We ran LAK on r2SCAN geometries on an O atom (bonded to 1 In, 1 Ga and 2 Zn; 2.56 Å from the defect) at an O vacancy (charge +2; the missing O was bonded to 2 Ga and 2 Zn; nearest metals Zn at 1.8 Å, Zn at 2.5 Å, Ga at 2.5 Å, Ga at 2.6 Å and Zn at 3.5 Å) in low-density a-InGaZnO4 (ρ = 5.24 g/cm³) (remark: such values missed their lab check; a learned potential made the glass; includes a lasting rearrangement of the glass) and found that its nuclear quadrupole coupling constant C_Q of ¹⁷O is 3.09 MHz.